DFT results

[optB88-vdW] tin monoxide (#31), applied [001]–[100] shear of +1.5%: calculated smallest direct gap = 2.012 eV [expt.: unstrained SnO (P4/nmm): smallest direct gap = 2.27 eV]
[GFN1-xTB (tight binding)] TiSnPt2S8 (C2/m), +3.6% biaxial strain in the (001) plane (remark: doubtful: it relaxed to a cell whose proportions differ from the given one's by over 8%): hole effective mass m_h* harmonically averaged over directions = 0.879 m_0, strain energy per atom = 10.09 meV/atom, mean biaxial stress (tension positive) = 2.302 GPa